First-principles data

compound  space group  theory  B0 [GPa]
Sn3Sb4 (tin antimonide)  P6_3/m, no. 176  PBEsol  49